{"formula": "InGaAlP3", "sg": "Imm2", "case": "(010) surface, 8.0 Å film", "xc": "GGA-PBEsol", "calculated band gap [eV]": 1.20}
{"formula": "hexagonal Nb3CN2", "sg": "P-6m2", "case": "C_N^×, 24-atom cell, from the pure elements", "xc": "GGA-PBEsol", "formation energy [eV]": 2.32}
{"formula": "K5Cl3Br2", "sg": "R-3m", "case": "(11-20) surface, 4.5 Å film", "xc": "AM05", "ionization potential [eV]": 5.58}
{"formula": "(11-20) rhombohedral B2NP surface", "sg": "R3m", "case": "5.8 Å film", "xc": "GGA-PBE", "ionization potential [eV]": 5.37}
{"formula": "(0001) dhcp Pd surface", "case": "6.8 Å film", "xc": "PET-MAD-S 1.6 (machine-learned potential)", "surface energy [J/m2]": 1.54, "lab value": "Pd (fcc, Fm-3m): mean surface energy 2.1 J/m²"}
{"formula": "(11-20) trigonal InAl2N2As surface", "sg": "P3m1", "case": "7.0 Å film", "xc": "DFT-LDA", "ionization potential [eV]": 4.80}
{"formula": "Sn4SeS7", "sg": "P3m1", "case": "sheet, 1 layer", "xc": "optB86b-vdW", "remark": "doubtful", "ionization potential [eV]": 6.65}
{"formula": "(11-20) wurtzite CdTe surface", "case": "11.6 Å film", "xc": "HSE06@PBE", "ionization potential [eV]": 5.80, "lab value": "CdTe (F-43m): ionisation energy 5.78 eV"}
{"formula": "MoNiSi", "sg": "F-43m", "xc": "PBE+rVV10L", "magnetic moment [μB/atom]": 0.53}
{"formula": "trigonal Sr2CaO3", "sg": "P-3m1", "case": "under -2.4% of biaxial strain in the (0001) plane ({111} on the underlying cubic axes)", "xc": "GGA-PBE", "lattice constant a [Å]": 3.508, "lattice constant c [Å]": 8.944}
{"formula": "rhombohedral ordered Ga0.5Al0.5P", "sg": "R3m", "case": "V_P^× (next to 1 Al and 3 Ga), under +4.5% of biaxial strain in the (0001) plane ({111} on the underlying cubic axes), 28-atom cell, from the pure elements", "xc": "GGA-PBEsol", "formation energy [eV]": 3.57}
{"formula": "(110) cubic Li2AuGa surface", "sg": "F-43m", "case": "6.5 Å film", "xc": "PET-OMat-S (machine-learned potential)", "surface energy [J/m2]": 0.77}
{"formula": "(11-20) rhombohedral Y2ScGaN4 surface", "sg": "R3m", "case": "4.9 Å film", "xc": "GGA-PBE", "remark": "doubtful: it includes the strain energy of another functional's geometry", "surface energy [J/m2]": 1.81}
{"formula": "monoclinic AlInGa6N8", "sg": "Cm", "xc": "GGA-PBEsol", "calculated band gap [eV]": 1.58}
{"formula": "zinc-blende HgSe", "sg": "F-43m", "xc": "DFT-LDA", "remark": "doubtful: it includes the strain energy of another functional's geometry", "formation energy [eV/atom]": -0.16, "lab value": "formation enthalpy -59.5 kJ/mol (298 K)"}
{"formula": "Sc3Ga2N5", "sg": "C2/m", "xc": "PET-OMAD-S (machine-learned potential)", "formation energy [eV/atom]": -1.29}